[r2SCAN] monoclinic NiAgRh3 (Cm, #8) (remark: doubtful: it includes the strain energy of another functional's geometry): formation energy = 0.18 eV per atom
[optB88-vdW] monoclinic ordered Ba0.25Ca0.75O3 (C2, #5) (remark: doubtful: it includes the strain energy of another functional's geometry): formation energy = -1.89 eV per atom
[PBEsol] trigonal Ta2MoO6 (P-31m, #162) (remark: doubtful): formation energy = -2.36 eV per atom
[r2SCAN] cubic Ba2IrNiO6 (Fm-3m, #225) (remark: doubtful: the cell isn't fully relaxed): formation energy = -1.94 eV per atom
[MS2] Al4C2SSe (I-4): formation energy = -0.60 eV per atom
[LDA] trigonal HgMg2S2Se (P3m1, #156): formation energy = -1.04 eV per atom
[HSE06] rhombohedral CsIn4I5 (R-3m, #166): formation energy = -0.80 eV per atom
[HSE06+D3(BJ)] triclinic C11H20P2O3 (P1, #1) (remark: doubtful: it includes the strain energy of another functional's geometry): formation energy = -0.27 eV per atom
[r2SCAN] monoclinic Lu2OS2 (P2_1/c, #14): formation energy = -2.88 eV per atom
[SevenNet-0+D3(BJ) (machine-learned potential)] orthorhombic Ag2POF5 (Imm2, #44): formation energy = -1.70 eV per atom
[PBEsol] Ni7Ge (P-6m2): formation energy = -0.13 eV per atom
[SOGGA11] monoclinic PbMoSe3Te (Pm, #6) (remark: doubtful: it includes the strain energy of another functional's geometry): formation energy = -0.08 eV per atom